When Nb lattice-matched in-plane to an Ag(110) substrate is calculated with RPBE (remark: the same calculation in r2SCAN+rVV10 missed its lab check on wetting), the layer 1 addition energy per atom, relative to the equilibrium bulk metal (negative: wets) is 2.22 eV, the formation energy per atom of monolayer 2 relative to the unstrained bulk metal is -0.21 eV, the formation energy per atom of monolayer 3 relative to the unstrained bulk metal is -0.11 eV, the Δγ for the first monolayer, bulk-metal reference is 2.84 J/m2, the first-layer binding energy per atom with respect to isolated gas-phase atoms (positive if bound) is 4.16 eV and the energy per film atom to move the first monolayer from on top of the substrate to just below its top layer is -0.86 eV. When the aqueous oxidation of the Si-Si bond of Si(GeH3)(SiH3)(OH)-SiH3 (a cluster model of SiGe) by peracetic acid (3 additional explicit water molecules, 1 M etchant, stepwise oxidation) is calculated with B3LYP-D4/C-PCM (remark: this method missed its lab check), the increase in Gibbs energy at 25 °C across the pair of points setting the barrier in ωB97M-V is 79.2 kJ/mol. When MoOCl4 adsorbed on SiO2(101) (α-cristobalite, 4.9 Si-H/nm²) (in-plane cell area 1.63 nm²) is calculated with r²SCAN+rVV10, the shift in the slab cell's dipole moment caused by adsorption (positive end towards vacuum counted as positive) is -0.18 e Å, the zero-point energy (ZPE) contribution to the adsorption energy is 0.01 eV and the harmonic ΔS of adsorption at 250 °C and 1 bar is -169 J/(mol K). When the gas-phase reaction GeCl3(NEt2) → GeHCl3 + EtN=CHMe is calculated with r²SCAN-D4//PBE0-D3(BJ) (remark: not checked against measurements), the single-step enthalpy barrier at 298 K is 249.9 kJ/mol. When the removal of SH from gaseous Nb(SH)5 to leave Nb(SH)4 is calculated with B2GP-PLYP-D3(BJ)//ωB97X-D3(BJ) (remark: not checked against measurements), the bond strength (BDE, 0 K) is 2.21 eV. We ran rev-vdW-DF2 on Rh(acac)(CO)2 on Rh(211) (acac: acetylacetonate) (remark: this method missed its lab check; some starts fell apart, so it may be short-lived) and found that its E_ads (negative if bound) is -4.12 eV and its formation energy relative to Rh(s), CH4(g), H2O(g) and H2(g) is 5.61 eV. We ran DFT (r2SCAN) on the Ru-N pair (Ru on Cu's site and interstitial N) in Cu (space group Fm-3m) (108-site supercell) and found that its Ru–N interatomic distance (most energetically favourable geometry identified) is 1.86 Å. When the dissociation step *CH3CH(CH3)NC(CH3)NC(CH2)CH3 → *CH3CH(CH3)NC(CH3)N + *CH3CCH2 on the Al-terminated (001) facet of theta-phase CuAl2 is calculated with optB88-vdW//rev-vdW-DF2 (remark: not checked against measurements), the reaction energy with each species adsorbed separately is -1.11 eV.